Simulation summary

When K2Ca2NpO6 [C2/m] is calculated with r2SCAN+U, the fully spin-polarised energy range at the top of the valence band is 0.15 eV and the width of the fully spin-polarized energy window above the CBM is 0.12 eV.
When the strontium lanthanum titanium oxide SrLaTi$_{2}$O$_{6}$ [I$\bar{4}$2m] is calculated with r2SCAN+U, the ΔE$_{f}$ is -3.5 eV/atom.
We ran r2SCAN on the hafnium zirconium carbide Hf$_{4}$ZrC$_{4}$ [I4/m] and found that its bulk modulus B is 201 GPa.
When TiNi$_{3}$Zn$_{2}$ intermetallic [P4/mmm] is calculated with r2SCAN, the ρλ along the worst axis is 12.7 ×10⁻¹⁶ Ω m² and the current spin polarisation P is 16 %.
When Sc$_{3}$HfRh$_{2}$ intermetallic [Pmc2$_{1}$] is calculated with r2SCAN, the volume is 20 Å3/atom.
When the scandium bismuth arsenide Sc$_{6}$Bi$_{2}$As [P$\bar{6}$2m] is calculated with r2SCAN, the ρλ along the worst axis is 56.6 ×10⁻¹⁶ Ω m².
When the thulium zirconium antimonide TmZrSb [I4/mmm] is calculated with r2SCAN, the ρλ along the worst axis is 23.4 ×10⁻¹⁶ Ω m² and the current spin polarisation P is 10 %.
When dinickel silicide (Ni$_{2}$Si) [Pmmn] is calculated with r2SCAN, the σ$_{abs}$/V for a small spherical nanoparticle in water at λ = 400–700 nm is 19 μm²/μm³ and the σ$_{abs}$/V for a small spherical nanoparticle in water at λ = 700–1350 nm is 5.1 μm²/μm³.
When the cobalt palladium selenide Co$_{3}$PdSe$_{8}$ [C2/m] is calculated with r2SCAN+rVV10, the mean imaginary part of the interband dielectric function from 800 to 2500 nm is 26.
When FrTe3Se [P-1] is calculated with r2SCAN+rVV10, the electric field gradient V$_{zz}$ at Fr is -9.46 ×10²¹ V/m², the Fr quadrupolar asymmetry parameter η$_{Q}$ is 0.73, the electric field gradient V$_{zz}$ at Se is 51.5 ×10²¹ V/m² and the Se quadrupolar asymmetry parameter η$_{Q}$ is 0.57.
When the calcium ruthenium boride CaRu$_{4}$B$_{4}$ [P4$_{2}$/n] is calculated with r2SCAN, the wavelength of the dip in R(λ) is 660 nm and the dip reflectivity R$_{dip}$ is 46 %.
When Sr$_{4}$Pd$_{3}$Sn intermetallic [Pmm2] is calculated with r2SCAN, the Pd–Sn nearest-neighbor distance is 2.70 angstrom, the nearest-neighbour Pd–Pd distance is 2.82 angstrom and the Sr–Pd nearest-neighbor distance is 3.13 angstrom.